| Formula | System | Functional | Remark | Result |
|---|---|---|---|---|
| non-crystalline In–Ga–Zn oxide with [In]:[Ga]:[Zn] = 2:1:3 | Zn atom (bonded to 4 O at 1.88 to 2.03 Å), defect-free, quenched sample 6 | HSE06 on r2SCAN geometries | such values missed their lab check; a learned potential made the glass | QCC C_Q for Zn-67 22.1 MHz |
| amorphous Ga-Zn-O with Ga:Zn = 1:5 | Zn atom (bonded to 4 O at 1.94 to 2.07 Å) (the higher in coupling of 2 such), defect-free, quenched sample 4 | HSE06 on r2SCAN geometries | such values missed their lab check; a learned potential made the glass | QCC C_Q for Zn-67 23.8 MHz |
| amorphous Ga-Zn-O with Ga:Zn = 2:1 | Zn atom (bonded to 5 O; to 6 O without the defect; 3.72 Å from the defect) at interstitial H (charge -1; as a hydroxyl; nearest metals Ga at 2.5 Å, Zn at 2.5 Å, Zn at 2.5 Å, Zn at 2.6 Å and Ga at 2.7 Å) | LAK on r2SCAN geometries | such values missed their lab check; a learned potential made the glass; metals trap two of the electrons; includes a lasting rearrangement of the glass | QCC C_Q for Zn-67 23.8 MHz |
| amorphous In-Zn oxide (In:Zn = 1:2) | Zn atom (bonded to 4 O; 2.46 Å from the defect) at interstitial H (charge +1; as a hydroxyl; nearest metals Zn at 2.5 Å, Zn at 2.5 Å, Zn at 2.7 Å, Zn at 2.7 Å and In at 2.8 Å) | LAK on r2SCAN geometries | such values missed their lab check; a learned potential made the glass | QCC C_Q for Zn-67 17.3 MHz |
| amorphous In-Zn-O with In:Zn = 2:1 | Zn atom (bonded to 5 O; 3.79 Å from the defect) at an O vacancy holding one H (charge +1; as H on metal; the missing O was bonded to 3 In and 1 Zn; nearest metals In at 2.0 Å, Zn at 2.2 Å, In at 2.2 Å, In at 2.7 Å and Zn at 3.3 Å) | HSE06 on r2SCAN geometries | such values missed their lab check; a learned potential made the glass | QCC C_Q for Zn-67 19.8 MHz |
| amorphous In-Zn-O with In:Zn = 1:3 | Zn atom (bonded to 4 O; 3.76 Å from the defect) at an O vacancy (charge 0; the missing O was bonded to 4 Zn; nearest metals Zn at 1.6 Å, Zn at 1.8 Å, Zn at 1.9 Å, Zn at 2.1 Å and Zn at 3.5 Å) | r2SCAN | such values missed their lab check; a learned potential made the glass; the sign means little, as η is near 1 | QCC C_Q for Zn-67 20.0 MHz; electric-field-gradient (EFG) asymmetry η 0.97 |
| non-crystalline In–Ga–Zn oxide with [In]:[Ga]:[Zn] = 1:3:6 | Zn atom (bonded to 4 O; 3.07 Å from the defect) at interstitial H (charge -1; as H on metal; nearest metals Zn at 1.6 Å, Zn at 1.8 Å, Ga at 2.5 Å, Zn at 3.1 Å and Zn at 3.3 Å) | LAK on r2SCAN geometries | such values missed their lab check; a learned potential made the glass; usually not the lowest form at this charge | QCC C_Q for Zn-67 24.1 MHz |
| amorphous Ga-Zn-O with Ga:Zn = 5:1 | Zn atom (bonded to 4 O at 1.98 to 2.02 Å), defect-free, quenched sample 8 | HSE06 on r2SCAN geometries | such values missed their lab check; a learned potential made the glass | QCC C_Q for Zn-67 17.3 MHz |
| amorphous Ga-Zn-O with Ga:Zn = 1:2 | Zn atom (bonded to 4 O; 3.07 Å from the defect) at an O vacancy (charge +2; the missing O was bonded to 1 Ga and 2 Zn; nearest metals Zn at 1.7 Å, Ga at 2.6 Å, Zn at 3.1 Å, Zn at 3.2 Å and Ga at 3.3 Å) | LAK on r2SCAN geometries | such values missed their lab check; a learned potential made the glass | QCC C_Q for Zn-67 18.5 MHz |
| amorphous In-Zn-O with In:Zn = 1:5 | Zn atom (bonded to 4 O; 3.76 Å from the defect) at interstitial H (charge -1; as a hydroxyl; nearest metals Zn at 2.4 Å, Zn at 2.5 Å, Zn at 2.7 Å, Zn at 2.8 Å and Zn at 2.8 Å) | r2SCAN | such values missed their lab check; a learned potential made the glass; it may ionize in a larger cell; metals trap two of the electrons, and in HSE06 such forms are almost never as stable as charge +1 | QCC C_Q for Zn-67 -27.6 MHz; electric-field-gradient (EFG) asymmetry η 0.65 |
| non-crystalline In–Ga–Zn oxide with [In]:[Ga]:[Zn] = 5:1:6 | Zn atom (bonded to 5 O; 3.64 Å from the defect) at interstitial H (charge -1; as H on metal; nearest metals In at 1.8 Å, In at 1.9 Å, In at 2.8 Å, Ga at 3.1 Å and In at 3.5 Å) | r2SCAN | such values missed their lab check; a learned potential made the glass; usually not the lowest form at this charge; includes a lasting rearrangement of the glass | QCC C_Q for Zn-67 -29.5 MHz; electric-field-gradient (EFG) asymmetry η 0.83 |
| amorphous In-Ga-Zn oxide (In:Ga:Zn = 1:2:1) | Zn atom (bonded to 5 O; 3.01 Å from the defect) at interstitial H (charge +1; as a hydroxyl; nearest metals Zn at 2.4 Å, Ga at 2.5 Å, In at 2.7 Å, Zn at 2.8 Å and Zn at 2.9 Å) | LAK on r2SCAN geometries | such values missed their lab check; a learned potential made the glass | QCC C_Q for Zn-67 28.8 MHz |
| amorphous Ga-Zn-O with Ga:Zn = 1:1 | Zn atom (bonded to 4 O at 1.90 to 2.04 Å) (the lower in coupling of 2 such), defect-free, quenched sample 8 | HSE06 on r2SCAN geometries | such values missed their lab check; a learned potential made the glass | QCC C_Q for Zn-67 -22.8 MHz |
| non-crystalline In–Ga–Zn oxide with [In]:[Ga]:[Zn] = 1:4:1 | Zn atom (bonded to 4 O; to 5 O without the defect; 2.21 Å from the defect) at an O vacancy holding one H (charge +1; as H on metal; the missing O was bonded to 1 In, 1 Ga and 1 Zn; nearest metals Ga at 1.9 Å, In at 2.2 Å, Zn at 2.2 Å, Ga at 3.4 Å and Ga at 3.6 Å) | r2SCAN | such values missed their lab check; a learned potential made the glass | QCC C_Q for Zn-67 -9.6 MHz; electric-field-gradient (EFG) asymmetry η 0.30 |